Computed values

compound & theory & remark & result \\
\hline
decomposition of surface-bound cyclo[C(CH(CH$_{3}$)$_{2}$)CH$_{2}$CH$_{2}$C(CH$_{3}$)CHCH] to adsorbed cyclo[C(CH(CH$_{3}$)$_{2}$)CHCH$_{2}$C(CH$_{3}$)CHCH] and adsorbed H over Ru(10-11) & harmonic transition-state theory on rev-vdW-DF2 & this method missed its lab check on barriers & log10 of the rate constant of the forward reaction in s⁻¹ at 200 °C 13.0; log10 of the rate constant of the forward reaction in s⁻¹ at 300 °C 13.1; log10 of the rate constant of the forward reaction in s⁻¹ at 400 °C 13.1; 300 °C reverse rate constant per site at unit coverages, log10(k/s⁻¹) 6.7; log10 of the reaction probability per incident gas molecule at 300 °C 0.0 \\
reaction SbFBr(g) → SbF(g) + Br(g) & B2GP-PLYP-D3(BJ)//ωB97X-D3(BJ) & not checked against measurements & bond cleavage energy at 0 K 2.77 eV \\